When In8NAs7 (R3) (+3% shear strain between [1-100] and [0001]) is calculated with r2SCAN, the average distance from each atom to its closest neighbor is 2.494 angstrom, the shortest As nearest-neighbour distance is 2.597 angstrom and the d_max from As to its first coordination shell is 2.809 angstrom.
We ran PBEsol on Cd5HgSe4Te2 (P3m1) and found that its c44 is 11.77 GPa, its isotropic Poisson ratio (VRH) is 0.368, its longitudinal acoustic velocity (polycrystalline average) is 3.287 km/s, its transverse elastic wave velocity in the polycrystal is 1.502 km/s and its θD^el is 161.7 K.
When HfTiVSe6 (Cm) (-3% uniaxial strain along [010]) is calculated with HSE06+D3(BJ), the calculated band gap is 0.00 eV.
When C18H22Al2O4Se2 (P-1) (at 1 GPa) is calculated with HSE06+D3, the calculated smallest valence-to-conduction band gap at the same k-point is 4.779 eV.
We ran EAM (force field) on Pt2Ag3 (I4/mmm) and found that its Hill shear modulus is 47.37 GPa, its Hill-averaged Young's modulus is 128.5 GPa, its c11 is 273.5 GPa, its c12 is 103.3 GPa, its c13 is 125.3 GPa and its c33 is 150.3 GPa.
When Sr2ScPt4Ga3 (P-4m2) is calculated with PBEsol, the average volume per atom is 19.8 Å³ per atom.
We ran PBEsol on YMnFeGe2 (I-4m2) (+1.5% biaxial strain in the (001) plane) and found that its a-axis lattice constant is 3.946 angstrom, its length of lattice vector c is 10.32 angstrom, its mass density is 7.131 g/cm3, its average distance from each atom to its closest neighbor is 2.507 angstrom, its shortest Fe nearest-neighbour distance is 2.367 angstrom and its d_max from Fe to its first coordination shell is 2.367 angstrom.
When η-AuSn4 (Ccce) (+5.4% shear strain between [001] and [100]) is calculated with LDA (VWN), the density of states N(E) averaged over approximately EF ± 0.2 eV is 0.452 states/eV per atom.
We ran PBEsol on Pr2Zr2O5S2 (I4/mmm) (+3% biaxial strain in the (001) plane, other dimensions held) and found that its average distance from each atom to its closest neighbor is 2.305 angstrom, its shortest O nearest-neighbour distance is 1.971 angstrom and its d_max from O to its first coordination shell is 2.110 angstrom.
We ran r2SCAN on Pt2Cu3Au3 (Pm) (Pm order with 43% unlike pairs) and found that its density of states N(E) averaged over approximately EF ± 0.2 eV is 0.383 states/eV per atom and its configurational energy relative to the ordered P2/m structure containing 67% unlike pairs is 64.45 meV/atom.
When cubic Pb2ScNbO6 (Fm-3m) is calculated with LAK, the average volume per atom is 14.0 Å³ per atom.
When Sr2Zn3Ga4Si (P-4m2) (-0.8% biaxial strain in the (001) plane) is calculated with r2SCAN, the average volume per atom is 19.9 Å³ per atom.
We ran PBEsol on LiCo2Si (Fm-3m) and found that its average volume per atom is 9.9 Å³ per atom.
We ran r2SCAN on Ca2CoAu3 (C2/m) and found that its average volume per atom is 20.2 Å³ per atom.
When MoWAl6 (C2/m) is calculated with revTPSS (remark: doubtful: it includes the strain energy of another functional's geometry), the formation energy is -0.19 eV per atom.
We ran PBEsol on TiNb2TaSi4 (Pmm2) (on the lattice of TiMo2TaSi4) (remark: doubtful) and found that its density of states N(E) averaged over approximately EF ± 0.2 eV is 0.466 states/eV per atom.